When Br substituting for Te (site 1 of 2) in Zn4S2SeTe (P3m1) (1 in 8) is calculated with PBEsol, the substitutional energy is 0.26 eV.
When a magnesium atom occupying a barium lattice site (next to 8 Ba, 4 Ca and 2 Sr) in ordered Ba0.5Sr0.25Ca0.25 (#99) (substituted fraction x = 1/16) is calculated with BLYP (remark: doubtful: it includes the strain energy of another functional's geometry), the substitutional energy is 0.17 eV.
We ran SevenNet-l3i5 (machine-learned potential) on a bismuth atom occupying a silicon lattice site in high-pressure clinoenstatite (MgSiO3) (substituted fraction x = 1/8) and found that its substitutional energy is 7.18 eV.
We ran r2SCAN+D3(BJ) on Ga substituting for B in a sheet of AgBSe2 (1 in 8) (remark: doubtful: it includes the strain energy of another functional's geometry) and found that its substitutional energy is -0.88 eV.
We ran r2SCAN+SOC on a tellurium atom occupying a chlorine lattice site in Sr3SiCl2 (#12) (substituted fraction x = 1/10) and found that its substitutional energy is 0.76 eV.
When a tin atom occupying a bismuth lattice site in CaCuBi (#129) (substituted fraction x = 1/8) is calculated with r2SCAN, the substitutional energy is 0.05 eV.
We ran SevenNet-0 (machine-learned potential) on P substituting for S (site 1 of 3) in HfSnS3Te (P3m1) (1 in 12) (remark: doubtful: it includes the strain energy of another functional's geometry) and found that its substitutional energy is 1.73 eV.
When a bismuth atom occupying a tellurium lattice site (site 2 of 2) in WMo2Se2Te4 (#187) (substituted fraction x = 1/16) is calculated with r2SCAN (remark: doubtful: it includes the strain energy of another functional's geometry), the substitutional energy is 1.44 eV.
We ran r2SCAN on an aluminum atom occupying a boron lattice site in B27-TiB (substituted fraction x = 1/16) and found that its substitutional energy is 2.98 eV.
We ran HSE06 on a silver atom occupying a bismuth lattice site in Pt5GaBi (#123) (substituted fraction x = 1/4) and found that its substitutional energy is 1.61 eV.
We ran MACE-MPA-0 (machine-learned potential) on an aluminum atom occupying a titanium lattice site in ordered Hf0.5Ti0.5SSe (#10) (substituted fraction x = 1/4) (remark: doubtful: it includes the strain energy of another functional's geometry) and found that its substitutional energy is 1.82 eV.
When Sn substituting for Pd in L12 PdCu3 (Pm-3m) (1 in 8) is calculated with r2SCAN+SOC (remark: doubtful: it includes the strain energy of another functional's geometry), the substitutional energy is 0.30 eV.